DFT results

formula, symmetry, system, method, remark, result, measured
Sc₂ZrRu, #63, -, DFT (r2SCAN), -, formation energy from the elements -0.33 eV/atom, -
NaCdInBi₂, #10, (2 0 1) face, r2SCAN+rVV10, -, E_surf 0.38 J m-2, -
Rh₂SbTe₆, #31, -, r2SCAN+rVV10, -, density 7.50 g/cc; energy above the lowest-energy combination of other phases 51 meV per atom; atomisation energy per atom 3.59 eV/atom; total DOS at the Fermi energy 0.29 per eV per atom, -
CuO (copper(II) oxide), #142, -, r2SCAN+U, -, E(lowest non-altermagnetic order) − E(lowest altermagnetic order) -13.7 meV per magnetic atom, -
La2AlN3, Cmc21, no spin, DFT (r2SCAN), -, calculated energy band gap 1.52 eV, -
Co₂Pd₁₄S₇, #42, -, DFT-PBEsol, -, cell volume per atom 14.8 Å³/atom, -
Tm₂S₃ (thulium sesquisulfide), #189, -, DFT (r2SCAN), -, shear modulus G 31 GPa; E 64 GPa, -
Li₄Pm₂TlAl, #166, -, DFT (r2SCAN), -, shear modulus G 33.9 GPa; E 81 GPa, -
MgCu2Ag, P4mm, -, DFT (r2SCAN), -, formation energy from the elements -0.01 eV/atom, -
Cs₈VAs₁₄O₃F, #1, (0 0 1) face, r2SCAN+rVV10, perhaps lowered by a distortion, E_surf 0.21 J m-2, -
Ca3LaGaSb4, C2/m, -, DFT (r2SCAN), -, cell volume per atom 31.1 Å³/atom, -
LiB₂CN, #62, -, derived from r2SCAN and from AFQMC on cohesion (with the RPA's size correction), -, AFQMC cohesive energy density 0.877 eV/Å³, -
Nb₄V₃Mn₁₁, #164, (101̄0) face, DFT-PBEsol, -, E_surf 3.23 J m-2, -
Cu2Mg2O3, Pmn21, -, DFT (r2SCAN), -, net magnetic moment μ 0.00 μ_B/atom, -
GeSe, Pmn21, -, optB86b-vdW, -, formation energy from the elements -0.23 eV/atom, GeSe (Pnma): formation enthalpy = -50.3 kJ/mol (298.15 K)
Ta4CrSi3, I4/mcm, -, DFT (r2SCAN), -, cell volume per atom 15.1 Å³/atom, -